DFT results

Crystal; Method; Remark; Electron Schottky barrier [eV]; Hole Schottky barrier [eV]
monoclinic B4C (010) contacted by D022 NbGa3 (001); r2SCAN+rVV10 with HSE06 band edges; this method failed a lab check: a barrier's change between two metals on one substrate; 2.15; 1.63
cubic ZrOS (110) contacted by face-centered cubic Ag (110); r2SCAN+rVV10 with HSE06 band edges; this method failed a lab check: a barrier's change between two metals on one substrate; 0.973; 2.51